DFT results

| Crystal | Space group | System | Theory | Remark | Electron affinity (EA) [eV] |
|---|---|---|---|---|---|
| WMoSe4 | Pm | freestanding sheet, number of layers: 2 | HSE06@PBE | doubtful | 3.50 |
| KNaTe | Pnma | (001) facet, thickness t = 9.4 Å | PBEsol | - | 1.70 |